Calculated properties

Formula  Symmetry  Case  Functional  Remark  Energy of formation [eV]
Hf2Zr3Sb3  P63/mcm  neutral interstitial antimony, 32-atom host supercell, chemical potentials taken from the elemental phases  DFT (PBEsol)  -  -1.3
Na2HSI  P21/m  neutral Na vacancy (7-fold site), 40-atom cell, from the pure elements  PET-OMat-S+D3(BJ) (machine-learned potential)  -  2.6
HfTa7C8  P2/m  neutral Ta vacancy (site 1 of 5), 32-atom cell, from the pure elements  r2SCAN meta-GGA  -  4.1
Fe4CoAl2  R-3m  neutral aluminum-on-iron antisite (next to 4 Al, 3 Co and 7 Fe), 28-atom host supercell, chemical potentials taken from the elemental phases  HSE06 hybrid DFT  doubtful: it includes the strain energy of another functional's geometry  -0.4
Y8As4P3S  R-3m  neutral yttrium vacancy (next to 3 As, 2 P and 1 S), 32-atom host supercell, chemical potentials taken from the elemental phases  PET-OMAD-S (machine-learned potential)  -  5.4
HfPd9Bi2  P4/mmm  neutral interstitial hafnium, 24-atom host supercell, chemical potentials taken from the elemental phases  HSE06 hybrid DFT  doubtful: it includes the strain energy of another functional's geometry  5.6
V6WMo  P4/mmm  neutral V vacancy (site 2 of 3), 32-atom cell, from the pure elements  r2SCAN meta-GGA  -  3.1
Ge4Si  C2/m  neutral germanium vacancy (site 4 of 4), supercell of 30 atoms, under silicon-rich conditions  AM05  doubtful: it includes the strain energy of another functional's geometry  2.7